First-principles data

a free-standing (001) film of 3 cation layers cut from monoclinic (P21/c) HfO2, bare / r2SCAN+rVV10 (remark: this method missed its lab check; it may have no barrier to the lower form; only metastable) / change from the bulk in the spacing between cation layers 1 and 2 (counted from the face with the higher vacuum level): 1.9 % / change from the bulk in the spacing between cation layers 2 and 3 (counted from the face with the higher vacuum level): 0.8 %